Calculated properties

AgSiY (space group Pnma, orthorhombic) | r2SCAN | formation energy per atom: -0.62 eV atom⁻¹
Fe2Ga5Hf4 (space group P2/m, monoclinic) | r2SCAN | formation energy per atom: -0.35 eV atom⁻¹
Mn3O8Ta2 (space group I41/a, tetragonal) | r²SCAN+U | formation energy per atom: -2.68 eV atom⁻¹
CrGeMoO6 (space group P42nm, tetragonal) | r²SCAN+U | formation energy per atom: -2.08 eV atom⁻¹
C8H6N2O (space group P21/c, monoclinic) | r²SCAN+rVV10 | formation energy per atom: 0.04 eV atom⁻¹
LaO3Sb (space group P21/m, monoclinic) | r²SCAN+rVV10 | formation energy per atom: -2.63 eV atom⁻¹
P4Th3Y (space group Pm-3m, cubic) | r2SCAN | formation energy per atom: -1.77 eV atom⁻¹
Os2U2Zn (space group Immm, orthorhombic) | r2SCAN | formation energy per atom: -0.20 eV atom⁻¹
AuInSn2 (space group Cmcm, orthorhombic) | r2SCAN | formation energy per atom: -0.04 eV atom⁻¹
CaF6LiRb2 (space group P4/mmm, tetragonal) | r2SCAN | formation energy per atom: -3.03 eV atom⁻¹
AuCu2GaSe4 (space group I-42m, tetragonal) | r2SCAN | formation energy per atom: -0.30 eV atom⁻¹
InS (space group R3m) | r²SCAN+rVV10 | formation energy per atom: -0.69 eV atom⁻¹; vs expt.: InS (Pnnm): formation enthalpy -138.1 kJ/mol (298.15 K)
CdK4MgSn2 (space group P-6m2, hexagonal) | r2SCAN | formation energy per atom: -0.25 eV atom⁻¹
F2O4V3 (space group P1, triclinic) | r²SCAN+U | formation energy per atom: -2.70 eV atom⁻¹
CuK2O10Si4 (space group P21/m, monoclinic) | r²SCAN+U | formation energy per atom: -2.71 eV atom⁻¹
NaP4N7 (space group C2/c) | r2SCAN | formation energy per atom: -0.61 eV atom⁻¹